DFT results

Task: estimate the DFT-PBEsol result for polar orthorhombic (Pca21) ZrO2 with Ca on 3.12% of the cation sites and compensating vacancies on 1.56% of the O sites ((001) film with ε_xx = ε_yy = +1% in the film plane, one quasirandom Zr31CaO63 supercell, monodomain, index 1 for the long axis, index 3 for the polarization direction relative to fluorite) (remark: not checked against measurements).
Answer: piezoelectric constant e33 -1.68 C/m², piezoelectric constant e31 -1.82 C/m², piezoelectric constant e32 -1.82 C/m², piezoelectric constant e15 -0.35 C/m² and piezoelectric constant e24 0.66 C/m²

Task: estimate the DFT (LDA) result for wurtzite AlN co-doped with Mg (8.33% of cation sites) and Hf (8.33% of cation sites) ((0001) film, +1% biaxial strain, one Al40Mg4Hf4N48 SQS, single-domain) (remark: not checked against measurements).
Answer: piezoelectric constant e33 2.35 C/m², piezoelectric constant e31 -0.69 C/m², piezoelectric constant e15 -0.28 C/m² and piezoelectric constant e31,f of a clamped film -1.78 C/m²

Task: estimate the DFT (LDA) result for Zn-doped wurtzite BeO with Zn on 4.17% of cation sites (fully relaxed, single Be46Zn2O48 SQS, single domain) (remark: not checked against measurements).
Answer: piezoelectric constant e33 0.49 C/m², piezoelectric constant e31 -0.28 C/m², piezoelectric constant e15 -0.14 C/m² and piezoelectric constant e31,f of a clamped film -0.39 C/m²

Q: What does DFT-HSE06 give for substoichiometric polar Pca2_1 Hf0.25Zr0.75O2 with uncompensated oxygen vacancies occupying 6.25% of the O sublattice (cell and ions relaxed to zero stress, single Zr24Hf8O60 SQS cell, single-domain state, 1 along the long axis, 3 along P measured from the fluorite phase) (remark: not checked against measurements)?
A: The piezoelectric constant e33 is -1.84 C/m², the piezoelectric constant e31 is -1.60 C/m², the piezoelectric constant e32 is -1.63 C/m², the piezoelectric constant e15 is -0.26 C/m² and the piezoelectric constant e24 is 0.56 C/m².